First-principles data

r²SCAN+U+rVV10 predicts that Cr3SBr7 (space group P3m1) has an in-plane (ab) hole effective mass of 3.0 m₀ and an effective hole mass along the crystallographic c axis of 5.1 m₀.

r²SCAN+rVV10 gives Rb3Sc2Cl9 (space group R-3c) an in-plane (ab) hole effective mass of 1.8 m₀ and an effective hole mass along the crystallographic c axis of 2.5 m₀.

r²SCAN predicts that ordered K0.5Na0.5LiSO4 (space group P212121) has an effective mass of holes in the b direction of 3.7 m₀.

r²SCAN gives magnesium sulphate (MgSO4) (space group I-4) an in-plane (ab) hole effective mass of 24 m₀ and an effective hole mass along the crystallographic c axis of 32 m₀.

r²SCAN+U+rVV10 gives Cs4MnSb2Br12 (space group R-3m) an in-plane (ab) hole effective mass of 0.98 m₀ and an effective hole mass along the crystallographic c axis of 11 m₀.

r²SCAN predicts that Ba3SnO5 (space group I4/mcm) has an in-plane (ab) hole effective mass of 0.96 m₀.

r²SCAN predicts that DyMo2SbO9 (space group C2/c) has a hole effective mass at 18° from the a axis of 6.5 m₀, an effective mass of holes at 18° to the ab-plane normal of 17 m₀ and an effective mass of holes in the b direction of 50 m₀.

r²SCAN+rVV10 gives BiAuO3 (space group Pnma) an effective mass of holes in the b direction of 2.8 m₀, an effective hole mass along the crystallographic c axis of 3.1 m₀ and a mh* along a of 4.5 m₀.